Calculated properties

Task: estimate the r2SCAN meta-GGA result for LiNO3 [R-3c].
Answer: density 2.454 g cm⁻³, mean nearest-neighbour distance 1.431 Å, cell parameter a 4.664 Å, c lattice constant 14.86 Å and mean distance d_avg of the 6 nearest atoms from the Li site 2.121 Å
In the lab, it shows a density of 2.31 g/cm³ and a = 4.692, c = 15.22 Å.

Task: estimate the DFT (PBEsol) result for elemental bismuth (Bi) [C2/m].
Answer: density 10.74 g cm⁻³, mean nearest-neighbour distance 3.177 Å, cell parameter a 6.931 Å, lattice parameter b 6.057 Å, c lattice constant 3.342 Å and ∠(a, c) of the conventional cell 112.9 °
When Bi (native bismuth, R-3m) is measured, the density is 9.8 g/cm³.

Task: estimate the DFT-LDA result for Nb2Se5 [I4/mmm].
Answer: density 3.591 g cm⁻³, mean nearest-neighbour distance 2.417 Å, cell parameter a 6.719 Å, c lattice constant 11.90 Å and mean distance d_avg of the 2 nearest atoms from the Se site 2.435 Å

Task: estimate the DFT (PBEsol) result for Ruddlesden–Popper Ir2Sr3O7 [I4/mmm].
Answer: density 8.006 g cm⁻³, mean nearest-neighbour distance 2.118 Å, cell parameter a 3.922 Å, c lattice constant 20.48 Å and mean distance d_avg of the 6 nearest atoms from the Ir site 1.984 Å
As measured, it has a = 3.896, c = 20.879 Å (tetragonal, earlier tetragonal refinement).

Q: What does DFT (PBE) give for wurtzite zinc telluride [P6_3mc]?
A: The density is 5.472 g cm⁻³, the mean nearest-neighbour distance is 2.668 Å, the cell parameter a is 4.348 Å, the c lattice constant is 7.153 Å and the shortest interatomic distance involving Zn is 2.668 Å.
As measured, it has a = 4.31, c = 7.09 Å (wurtzite, 298 K). As measured, ZnTe (F-43m) has a density of 5.51 g/cm³ (300 K).

Task: estimate the DFT (PBEsol) result for Pb3SeTe2 [C2/c].
Answer: density 8.334 g cm⁻³, mean nearest-neighbour distance 3.115 Å, cell parameter a 7.746 Å, lattice parameter b 13.45 Å, c lattice constant 7.757 Å and ∠(a, c) of the conventional cell 109.5 °

Q: What does DFT (PBEsol) give for pyrite-type zinc diselenide [Pa-3] (-3% uniaxial deformation along [110])?
A: The density is 6.171 g cm⁻³, the mean nearest-neighbour distance is 2.445 Å, the distance from zinc to the closest atom in its first coordination shell is 2.577 Å, the longest Zn bond length in the first coordination shell is 2.661 Å and the strain averaged over the two transverse directions is 0.925 %.

Task: estimate the DFT (PBEsol) result for calcium disilicide (CaSi2) [Fm-3m].
Answer: density 2.318 g cm⁻³, mean nearest-neighbour distance 2.819 Å, cell parameter a 6.509 Å and shortest interatomic distance involving Ca 2.819 Å
When CaSi2 (R-3m) is measured, the density is 2.5 g/cm³ (298 K).